Crystal; Space group; Functional; Remark; Result
fcc rhodium(100)/cubic iron monosilicide (100); -; r²SCAN+rVV10; this method failed a lab check: work of separation; work of separation 5.04 J/m²
beta-aluminum orthoarsenate; -; QSGW; -; least direct gap by QSGW 9.79 eV
α-Al(110)/orthorhombic Ir2Si(010), coincidence cell 3; -; r²SCAN+rVV10; -; "work of separation 3.77 J/m²; shortest distance across 2.40 Å; contact potential -1.06 eV"
Fm-3m Mg2Si(111) on Cmc21 ZrGeTe4(010); -; r²SCAN+rVV10; -; "work of separation 0.450 J/m²; shortest distance across 2.64 Å; interface dipole -1.03 eV"
antiperovskite Na3OCl(100) covered by cubic calcium sulfide (100); -; r²SCAN+rVV10 with HSE06 band edges; -; "valence offset (film less substrate) 0.925 eV; conduction offset (film less substrate) 0.659 eV"
cubic cobalt aluminide (110)/cubic copper niobium selenide (110); -; r²SCAN+rVV10; -; "shortest distance across 2.26 Å; interface dipole -0.933 eV"
I4/mcm Fe2B(101) on Fm-3m PbS(110); -; r²SCAN+rVV10; this method failed a lab check: work of separation; work of separation 1.47 J/m²
orthorhombic barium titanate (100) covered by tetragonal CdZnTe2(001) [zincblende (100)]; -; r²SCAN+rVV10 with HSE06 band edges; -; "valence offset (film less substrate) 3.10 eV; conduction offset (film less substrate) 1.12 eV"
CaFe2O4-type strontium indate (100)/hexagonal tungsten diselenide (0001); -; r²SCAN+rVV10; -; "work of separation 0.620 J/m²; shortest distance across 2.76 Å; interface dipole 0.604 eV"
ordered Ga0.5Al0.5N; P3m1; r²SCAN+rVV10; -; "shear modulus 122 GPa; Young's modulus 306 GPa"
orthorhombic FeAl6(100) on a cubic carbon(110) substrate; -; r²SCAN+rVV10 with HSE06 band edges; this method failed a lab check: a barrier's change between two metals on one substrate; "electron barrier 4.22 eV; hole barrier 1.08 eV"
cubic zirconium nitride (100)/hexagonal Pt2B(10-10); -; r²SCAN+rVV10; -; "work of separation 2.60 J/m²; shortest distance across 1.50 Å; contact potential -3.26 eV"
B20 PdGa(100) on a tetragonal silver hexafluorotantalate (001) substrate; -; r²SCAN+rVV10 with HSE06 band edges; this method failed a lab check: a barrier's change between two metals on one substrate; "electron barrier 1.95 eV; hole barrier 3.25 eV"
2D heterostructure platinum ditelluride/hafnium nitride iodide; -; HSE06 with r²SCAN's spin-orbit shift; -; "calculated lower sheet's gap 1.37 eV; calculated upper sheet's gap 0.646 eV"
cubic iron(110)/orthorhombic cobalt monoboride (001), coincidence cell 4; -; r²SCAN+rVV10; -; "work of separation 4.92 J/m²; shortest distance across 2.05 Å; contact potential -0.146 eV"
nickel disilicide (110)/1L hafnium disulfide contact; -; r²SCAN+rVV10 with HSE06 band edges; this method failed a lab check: a barrier's change between two contacts, against spectra; "electron barrier 0.339 eV; hole barrier 1.71 eV"